We ran PBEsol ΔSCF on r²SCAN+rVV10 geometries on a surface Al atom (bonded to 3 N, and to F of the adsorbate; 0.1 Å above the adsorbate-free surface's top heavy atom; one of 3 alike) beside reacted hexafluorobutadiene (split into 3 × F (on Al) and C4F3 (on Al and N)) on bare, unpassivated (10-10) AlN (areal coverage of 1.08 per square nanometer) (remark: its lab check passed, but had no case like this; its calibration, in a metal, may not carry over; other products may be lower) and found that its core-level Al 2p3/2 binding energy (from the vacuum level of the adsorbate-free surface, calibrated to one measured line) is 77.98 eV.